Simulation summary

Y₅IrZn₄ (P4/mmm, no. 123) by r2SCAN (remark: metallic, and in good metals electrons carry most of the heat) -> bulk over shear modulus 1.99, longitudinal sound speed 4.30 km/s, transverse sound speed 2.36 km/s, mean sound speed 2.63 km/s, Debye temperature 279 K, minimum lattice thermal conductivity 0.64 W/(m K)